{"formula": "CaSmCrO4", "sg": "Cmc21", "xc": "r2SCAN", "remark": "4f levels left out", "computed lowest unoccupied minus highest occupied band energy on the Brillouin-zone sampling grid (can exceed the band gap, 0 if smaller than 0.1 eV) [eV]": 2.47}
{"formula": "GaBr2", "sg": "C2/m", "case": "external pressure of 1.5 GPa", "xc": "LDA", "orientationally averaged effective hole mass (harmonic average) [m0]": 0.592}
{"formula": "Mg5SnSe4Te2", "sg": "Pmm2", "xc": "r2SCAN", "ρ [g cm⁻³]": 4.633, "average nearest-neighbour interatomic distance [Å]": 2.860, "a [Å]": 3.621, "lattice parameter b [Å]": 11.75, "cell parameter along the c axis [Å]": 6.835, "⟨d⟩ from the Mg site to its 6 NNs [Å]": 2.878}
{"formula": "V2Se3", "sg": "C2/m", "case": "ε = +1.6% along [010], all other strain components zero", "xc": "r2SCAN+D3(BJ)", "ΔE vs. the undeformed cell [meV per atom]": 2.737, "axial stress under uniaxial loading (tensile positive) [GPa]": 2.818}
{"formula": "Pb2In2S3Po2", "sg": "P-3m1", "case": "+2.4% biaxial strain in the (0001) plane, other dimensions held", "xc": "HSE06", "computed band gap [eV]": 0.48}
{"formula": "IrPt4Ag3", "sg": "P3m1", "case": "(0001)-plane biaxial strain: +1.5%", "xc": "MGGAC", "remark": "doubtful", "maximum local spin moment [μ_B]": 0.725}
{"formula": "Mn4Al3", "sg": "I4/mmm", "xc": "PET-OMat-S (machine-learned potential)", "volume per atom [Å³/atom]": 12.0}
{"formula": "NiTi", "sg": "P31m", "case": "external pressure of 4 GPa", "xc": "PBEsol", "a [Å]": 7.116, "cell parameter along the c axis [Å]": 5.233, "ρ [g cm⁻³]": 6.940, "average nearest-neighbour interatomic distance [Å]": 2.445, "min. Ni–1NN distance [Å]": 2.404, "maximum first-shell Ni–neighbour separation r_max [Å]": 2.829, "measured": "NiTi (high-temperature phase, Pm-3m) at ambient pressure: density 6.45 g/cm³ (Nitinol, near-equiatomic)"}